DFT results

Task: estimate the r²SCAN + T-matrix result for an Er-for-Ga substitution in zinc indium gallium oxide ZnInGaO4 [R3m] (ordered model, neutral) (remark: not checked against measurements; the real, disordered material conducts heat much less well).
Answer: lowest resonant phonon-scattering frequency, sharp or broad, from the scattering phase shifts 2.4 THz